Calculated properties

With HSE, we obtain for interstitial O near the interface of SiO2 on 4H-SiC(11-20) (1.4 Å into the 4H-SiC from interface 1, bonded to 2 Si at charge +2, bonded to 3 Si at charge -2) (remark: one site in one model; one charge is only metastable; includes a wider rearrangement of the stack; the defect moves or rebonds away from this site; this method missed its lab check; includes rebonding) a vertical -2-to--1 level measured from the valence band maximum of 4H-SiC of 2.09 eV, a reorganization energy in the final charge state, q = -2 → -1 of 1.16 eV and a mass-weighted structural difference between the equilibrium geometries in charge states -1 and -2 of 6.2 amu^½ Å.